DFT results

compound & theory & d(C–F) at the transition state for the bond being cleaved [Å] & ν‡ (magnitude of the imaginary frequency, fixed slab) [cm⁻¹] & q$_{Bader}$(ads) at the TS [e] & zero-point energy correction to the forward activation energy [eV] \\
\hline
CF$_{2}$C(O)O* → CFC(O)O* + F* on Rh(211) & rev-vdW-DF2 & 2.05 & 206 & -1.08 & -0.05 \\